First-principles data

single-silanol-terminated (101) surface of α-cristobalite SiO₂ with a hydroxyl density of 4.9 nm⁻², etch step (*O)3Ti(OH) + HF(g) → (*O)3TiF + H2O(g) (HF replacing OH; Ti in place of the reacting Si atom), 1.63 nm² supercell; r2SCAN+rVV10; calculated gap of the thin slab with its surface states (before the step) 4.99 eV; calculated gap of the thin slab with its surface states (after the step, with any gaseous product gone) 4.96 eV